DFT results

When C2GeSi in C2/m is calculated with DFT (PBE), the ⟨d⟩ from the C site to its 4 NNs is 1.757 Å.

When SnGe7C4 in Cm is calculated with DFT (PBEsol), the ⟨d⟩ from the C site to its 4 NNs is 2.006 Å.